First-principles data

Within r2SCAN, TiTa3Cr8 (space group R3m) is found to have a mean Bader basin volume (Ti) of 10.0 Å³, a mean Bader basin volume (Ta) of 15.6 Å³ and a mean Bader basin volume (Cr) of 13.2 Å³.
YAu₅Al₂ (space group #71) was studied in r2SCAN, where its permittivity at 633 nm (ε1) equals -15 and its permittivity at 633 nm (ε2) equals 15.
Within r2SCAN+U, Cu₃Zn₃Te₂O₁₂ (space group #199) is found to have a volume of 11 Å³ per atom.
Within r2SCAN, ZnGe13Si17P (space group Pm) is found to have a states at the Fermi level per eV per atom of its element (Zn 3d) of 0.048, a states at the Fermi level per eV per atom of its element (Ge 4s) of 0.004, a states at the Fermi level per eV per atom of its element (Ge 4p) of 0.076, a states at the Fermi level per eV per atom of its element (Si 3p) of 0.13 and a states at the Fermi level per eV per atom of its element (P 3p) of 0.26.
FrLiCO3 (space group P21/c) was studied in r2SCAN, where its electrons per atom (filled shells, C 2p) equals 1.4, its band centre from the valence band top (filled shells, C 2p) equals -5.75 eV, its electrons per atom (filled shells, O 2p) equals 4.9 and its band centre from the valence band top (filled shells, O 2p) equals -2.87 eV.
LiRaYO₃ (space group #63) was studied in r2SCAN, where its mean Bader basin volume (Li) equals 2.8 Å³, its mean Bader basin volume (Ra) equals 26.9 Å³, its mean Bader basin volume (Y) equals 12.6 Å³ and its mean Bader basin volume (O) equals 16.4 Å³.
Cs₂YbIBrCl₂ (space group #107) was studied in r2SCAN+rVV10, where its volume equals 38 Å³ per atom.
Within r2SCAN, AgPd₂F₆ (space group #136) is found to have a mean Bader basin volume (Ag) of 17.6 Å³, a mean Bader basin volume (Pd) of 14.2 Å³ and a mean Bader basin volume (F) of 13.7 Å³.
NaCuTiSe₃ (space group #11) was studied in r2SCAN, where its hole mass (along b) equals 0.33 m_e, its hole mass (at 2° from [101]) equals 1.6 m_e and its hole mass (at 10° from [10−1]) equals 32 m_e.
TaIrS₄ (space group #31) was studied in r2SCAN+rVV10, where its calculated least direct gap slope with log volume equals 1.58 eV and its hydrostatic bulk modulus equals 35.2 GPa.
Within r2SCAN, Y₂AuGe (space group #38) is found to have a mean interband ε2 from 800 to 2500 nm of 20.
Within r2SCAN, Ca₅Ag₃ (space group #193) is found to have a states at the Fermi level of 0.61 per eV per atom.